First-principles data

HSE06 run on Pd2AuSbSn (#156) finished: average DOS within approximately ±0.2 eV of the Fermi level = 0.319 states/eV per atom
r2SCAN run on MgVGe (P4/nmm), at 6 GPa finished: average DOS within approximately ±0.2 eV of the Fermi level = 0.497 states/eV per atom
rMS-RPBEl run on W3Nb (#40) (remark: doubtful) finished: average DOS within approximately ±0.2 eV of the Fermi level = 0.682 states/eV per atom
PBEsol run on MnPtCu2 (#139), [110] axis strained uniaxially by +3% finished: average DOS within approximately ±0.2 eV of the Fermi level = 0.413 states/eV per atom, mean carrier speed at the Fermi energy = 5.855 10⁵ m/s, spin polarization near the Fermi level = -15.36 %, maximum atom-resolved spin moment = 3.681 μ_B, strain energy = 6.036 meV/atom, stress along the uniaxial loading direction (positive for tension) = 4.821 GPa